Calculated properties

GGA-PBEsol run on PtSi (Pnma), C at a vacancy of Pt near Pt on Si's site (remark: the crystal distorts easily, so it may depend on the cell; may depend on the cell's size) finished: point-defect relaxation volume from a 192-site supercell calculation = 2.9 Å^3, shortest defect–Si distance = 1.84 Å, Bader charge on the C point-defect atom = -1.66 e
DD-r2SCAN run on 4H-carborundum, carbon–silicon divacancy (V_C–V_Si), lowest-energy configuration for each charge state (remark: the spin is unsure; not checked against measurements) finished: relaxation volume in charge state 0 = -1.2 Å^3, strain derivative of the formation energy in charge state 0 under tensile biaxial strain in the (001) plane = 7 meV/%, strain derivative of the defect formation energy for uniaxial stress along [100] (tensile strain positive), charge state 0, minimum over defect orientations = -25 meV/%, highest slope of formation energy vs. tensile strain among defect orientations, uniaxial stress along [100], charge 0 = 58 meV/%
HSE06 hybrid DFT run on ZB gallium monoarsenide, O–Sn complex (O_As–Sn_Ga), lowest-energy configuration for each charge state finished: relaxation volume in charge state 0 = -11.5 Å^3, strain derivative of the formation energy in charge state 0 under tensile biaxial strain in the (001) plane = 60 meV/%, strain derivative of the defect formation energy for uniaxial stress along [110] (tensile strain positive), charge state 0, minimum over defect orientations = -23 meV/%, highest slope of formation energy vs. tensile strain among defect orientations, uniaxial stress along [110], charge 0 = 81 meV/%
HSE06 hybrid DFT run on rutile tin(IV) oxide (No. 136), F–In complex (F_O–In_Sn), lowest-energy configuration for each charge state (remark: not checked against measurements) finished: relaxation volume in charge state 0 = 4.7 Å^3, strain derivative of the formation energy in charge state 0 under tensile biaxial strain in the (001) plane = -64 meV/%, formation energy change per unit tensile strain under [100] uniaxial stress, defect charge 0 = -13 meV/%
HSE06 hybrid DFT run on alpha-quartz germanium(IV) oxide (No. 152), Al–vacancy complex (Al_Ge–V_O), lowest-energy configuration for each charge state (remark: the pair may not be bound; not checked against measurements) finished: relaxation volume in charge state -1 with the Fermi level at the valence band maximum = -1.7 Å^3, ΔV_rel (q = -1, E_F = E_C) = -10.6 Å^3, dΔE_f/dε for (001) in-plane biaxial strain (positive in tension), q = -1, ε_F = 0 at the VBM = -15 meV/%, minimum ∂E_form/∂ε over orientations, uniaxial tension along [100] with lateral relaxation, charge state -1, Fermi level at E_v = -18 meV/%, formation energy change per unit tensile strain under [100] uniaxial stress, highest value over orientations, q = -1, E_F at the valence band maximum = 4 meV/%
HSE06 hybrid DFT run on gallium(III) antimonide-I, Te–Zn complex (Te_Sb–Zn_Ga), lowest-energy configuration for each charge state (remark: not checked against measurements) finished: relaxation volume in charge state 0 = 1.8 Å^3, strain derivative of the formation energy in charge state 0 under tensile biaxial strain in the (001) plane = -7 meV/%, strain derivative of the defect formation energy for uniaxial stress along [110] (tensile strain positive), charge state 0, minimum over defect orientations = -5 meV/%, highest slope of formation energy vs. tensile strain among defect orientations, uniaxial stress along [110], charge 0 = -2 meV/%
r2SCAN meta-GGA run on wurtzite gallium mononitride (No. 186), Mn–O complex (Mn_Ga–O_N), lowest-energy configuration for each charge state (remark: not checked against measurements) finished: relaxation volume in charge state 0 = 3.7 Å^3, strain derivative of the formation energy in charge state 0 under tensile biaxial strain in the (001) plane = -76 meV/%, strain derivative of the defect formation energy for uniaxial stress along [100] (tensile strain positive), charge state 0, minimum over defect orientations = -28 meV/%, highest slope of formation energy vs. tensile strain among defect orientations, uniaxial stress along [100], charge 0 = -21 meV/%
HSE06 hybrid DFT run on HfZrO4 (Pc), F on O's site next to La on Zr's site, an ordered alloy, in its lowest form at each charge (remark: not checked against measurements) finished: relaxation volume in charge state 0 = 13.5 Å^3, strain derivative of the formation energy in charge state 0 under tensile biaxial strain in the (001) plane = -246 meV/%, formation energy change per unit tensile strain under [100] uniaxial stress, defect charge 0 = -74 meV/%
r2SCAN meta-GGA run on zinc blende gallium monophosphide (No. 216), substitutional As on the Ga site (As_Ga), lowest-energy configuration for each charge state (remark: the same atoms are lower as another defect; not checked against measurements) finished: relaxation volume in charge state +2 with the Fermi level at the valence band maximum = 5.0 Å^3, ΔV_rel (q = +2, E_F = E_C) = -1.1 Å^3, dΔE_f/dε for (001) in-plane biaxial strain (positive in tension), q = +2, ε_F = 0 at the VBM = -32 meV/%, dE_f/dε (uniaxial stress ∥ [110], tensile ε > 0, q = +2, E_F = E_VBM) = -16 meV/%
r2SCAN meta-GGA run on Ti3SiC2 (P63/mmc), O migration by the interstitial mechanism, at rest O takes a site of C and pushes that atom out, at the highest saddle for diffusion in three dimensions, O next to 1 C and 4 Ti (remark: rough, from a coarse k-mesh) finished: trace of the relaxation volume tensor = 10.9 Å^3
HSE06 hybrid DFT run on wurtzite aluminium nitride, Hf–Mg complex (Hf_Al–Mg_Al), lowest-energy configuration for each charge state (remark: not checked against measurements) finished: relaxation volume in charge state -1 with the Fermi level at the valence band maximum = 14.2 Å^3, ΔV_rel (q = -1, E_F = E_C) = 7.2 Å^3, dΔE_f/dε for (001) in-plane biaxial strain (positive in tension), q = -1, ε_F = 0 at the VBM = -435 meV/%, minimum ∂E_form/∂ε over orientations, uniaxial tension along [100] with lateral relaxation, charge state -1, Fermi level at E_v = -156 meV/%, formation energy change per unit tensile strain under [100] uniaxial stress, highest value over orientations, q = -1, E_F at the valence band maximum = -152 meV/%
r2SCAN meta-GGA run on theta-aluminum(III) oxide, Hf–Si complex (Hf_Al–Si_Al), lowest-energy configuration for each charge state (remark: not checked against measurements) finished: relaxation volume in charge state 0 = 13.0 Å^3, strain derivative of the formation energy in charge state 0 under tensile biaxial strain in the (001) plane = -102 meV/%, formation energy change per unit tensile strain under [100] uniaxial stress, defect charge 0 = 46 meV/%
HSE06 hybrid DFT run on cubic Y2O3 (Ia-3), Ca on Y's site next to F on O's site, in its lowest form at each charge (remark: not checked against measurements) finished: relaxation volume in charge state 0 = 2.7 Å^3, (dE_f/dε_∥)_min over orientations, (001) biaxial strain, tension positive, q = 0 = -35 meV/%, maximum dE_f/dε over defect orientations for biaxial tensile strain in the (001) plane, charge state 0 = -19 meV/%, strain derivative of the defect formation energy for uniaxial stress along [110] (tensile strain positive), charge state 0, minimum over defect orientations = -15 meV/%, highest slope of formation energy vs. tensile strain among defect orientations, uniaxial stress along [110], charge 0 = -4 meV/%
r2SCAN meta-GGA run on hexagonal lanthanum sesquioxide, Ge–Ge complex (Ge_La–Ge_La), lowest-energy configuration for each charge state (remark: not checked against measurements) finished: relaxation volume in charge state 0 = -5.5 Å^3, strain derivative of the formation energy in charge state 0 under tensile biaxial strain in the (001) plane = 319 meV/%, strain derivative of the defect formation energy for uniaxial stress along [100] (tensile strain positive), charge state 0, minimum over defect orientations = 35 meV/%, highest slope of formation energy vs. tensile strain among defect orientations, uniaxial stress along [100], charge 0 = 74 meV/%
HSE06 hybrid DFT run on monoclinic hafnium(IV) oxide (No. 14), Y–F complex (Y_Hf–F_i), lowest-energy configuration for each charge state (remark: not checked against measurements) finished: relaxation volume in charge state -2 with the Fermi level at the valence band maximum = 9.6 Å^3, ΔV_rel (q = -2, E_F = E_C) = 9.5 Å^3, dΔE_f/dε for (001) in-plane biaxial strain (positive in tension), q = -2, ε_F = 0 at the VBM = -158 meV/%, dE_f/dε (uniaxial stress ∥ [100], tensile ε > 0, q = -2, E_F = E_VBM) = -80 meV/%
r2SCAN meta-GGA run on NbSi2 (P6222), interstitial C next to a vacancy of Nb, in a hole beside the vacant site finished: point-defect relaxation volume from a 243-site supercell calculation = -0.7 Å^3, shortest defect–Si distance = 1.96 Å, C–vacancy-centre distance = 2.64 Å, Bader charge on the C point-defect atom = -2.61 e
r2SCAN meta-GGA run on zinc blende ZnS, Cl–vacancy complex (Cl_S–V_S), lowest-energy configuration for each charge state (remark: not checked against measurements) finished: relaxation volume in charge state +1 with the Fermi level at the valence band maximum = -8.1 Å^3, ΔV_rel (q = +1, E_F = E_C) = 1.3 Å^3, min. slope of formation energy vs. (001) biaxial tensile strain across orientational variants of the defect, q = +1, E_F = VBM = 6 meV/%, largest (most positive) strain derivative of the formation energy among defect orientations, (001) biaxial tension, charge state +1, Fermi level at the valence band maximum = 50 meV/%, minimum ∂E_form/∂ε over orientations, uniaxial tension along [110] with lateral relaxation, charge state +1, Fermi level at E_v = -8 meV/%, formation energy change per unit tensile strain under [110] uniaxial stress, highest value over orientations, q = +1, E_F at the valence band maximum = 59 meV/%
HSE06 hybrid DFT run on wurtzite BeO (P63mc), interstitial B, in the lowest form on its migration path (remark: depends on the cell's size; not checked against measurements) finished: relaxation volume in charge state +3 with the Fermi level at the valence band maximum = 5.9 Å^3, ΔV_rel (q = +3, E_F = E_C) = 29.9 Å^3
HSE06 hybrid DFT run on diamond cubic elemental silicon, Sb–Se complex (Sb_Si–Se_Si), lowest-energy configuration for each charge state (remark: the pair may not be bound) finished: relaxation volume in charge state +2 with the Fermi level at the valence band maximum = 18.0 Å^3, ΔV_rel (q = +2, E_F = E_C) = 12.3 Å^3, dΔE_f/dε for (001) in-plane biaxial strain (positive in tension), q = +2, ε_F = 0 at the VBM = -139 meV/%, minimum ∂E_form/∂ε over orientations, uniaxial tension along [110] with lateral relaxation, charge state +2, Fermi level at E_v = -90 meV/%, formation energy change per unit tensile strain under [110] uniaxial stress, highest value over orientations, q = +2, E_F at the valence band maximum = -39 meV/%
r2SCAN meta-GGA run on bixbyite diindium trioxide, Ga–O complex (Ga_In–O_i), lowest-energy configuration for each charge state (remark: not checked against measurements) finished: relaxation volume in charge state +2 with the Fermi level at the valence band maximum = 6.5 Å^3, ΔV_rel (q = +2, E_F = E_C) = 17.3 Å^3, min. slope of formation energy vs. (001) biaxial tensile strain across orientational variants of the defect, q = +2, E_F = VBM = -138 meV/%, largest (most positive) strain derivative of the formation energy among defect orientations, (001) biaxial tension, charge state +2, Fermi level at the valence band maximum = 63 meV/%, minimum ∂E_form/∂ε over orientations, uniaxial tension along [110] with lateral relaxation, charge state +2, Fermi level at E_v = -69 meV/%, formation energy change per unit tensile strain under [110] uniaxial stress, highest value over orientations, q = +2, E_F at the valence band maximum = 39 meV/%
DD-r2SCAN run on rhombohedral lanthanum aluminium oxide, substitutional Hf on the Al site (Hf_Al), lowest-energy configuration for each charge state (remark: rough, as the host's stress is far from linear; not checked against measurements) finished: relaxation volume in charge state +1 with the Fermi level at the valence band maximum = 16.0 Å^3, ΔV_rel (q = +1, E_F = E_C) = 14.7 Å^3, dΔE_f/dε for (001) in-plane biaxial strain (positive in tension), q = +1, ε_F = 0 at the VBM = -351 meV/%, dE_f/dε (uniaxial stress ∥ [100], tensile ε > 0, q = +1, E_F = E_VBM) = -82 meV/%